DFT results

Formula, Symmetry, Method, Remark, Result
Ca2IrRhAg, #8, MACE-MPA-0 (machine-learned potential), -, highest zone-centre vibration of the computed cell 202.5 cm⁻¹; energy of mixing from Ca2Rh2Ag and Ca2Ir2Ag in the Immm structure 11.45 meV/atom
FrCsBaSrF6, #216, PET-MAD-S 1.6 (machine-learned potential), -, highest zone-centre vibration of the computed cell 430.6 cm⁻¹
Rb2AgCl7, #139, DFT-PBEsol, -, highest zone-centre vibration of the computed cell 355.4 cm⁻¹
SrSn2As2, #12, PET-OMAD-S (machine-learned potential), -, highest zone-centre vibration of the computed cell 184.0 cm⁻¹
Mn3Pt, #221, DFT-HSE06, doubtful, highest zone-centre vibration of the computed cell 299.8 cm⁻¹
Cd4MgZnSe5Te, #8, DFT-HSE06, -, highest zone-centre vibration of the computed cell 291.4 cm⁻¹; energy of mixing from Cd4Zn2Se5Te and Cd4Mg2Se5Te in the Cm structure 8.725 meV/atom
KSrBi, P4/nmm, DFT-HSE06, -, highest zone-centre vibration of the computed cell 147.8 cm⁻¹
Zn3HgS4, P-43m, DFT-r2SCAN, -, highest zone-centre vibration of the computed cell 318.4 cm⁻¹
ZrNbPd2Ga2, #6, PET-OMat-S (machine-learned potential), -, highest zone-centre vibration of the computed cell 235.8 cm⁻¹; energy of mixing from NbPdGa and ZrPdGa in the I4mm structure 0.233 meV/atom
LiClF4, #82, DFT-r2SCAN, -, highest zone-centre vibration of the computed cell 602.3 cm⁻¹
Na4Br3F, #221, PBEsol+D3(BJ), -, highest zone-centre vibration of the computed cell 222.1 cm⁻¹; hole mass (harmonic mean over directions) 1.248 m_e; shear modulus (Hill average) 15.91 GPa; Young's modulus (Hill average) 40.14 GPa; Poisson's ratio (Hill average) 0.261; longitudinal speed of sound in a polycrystal 3.880 km/s
Y2H2SeS3, Pm, HSE06+D3, -, highest zone-centre vibration of the computed cell 2681 cm⁻¹; energy of mixing from YHSe2 and YHS2 in the Pmn21 structure 2.057 meV/atom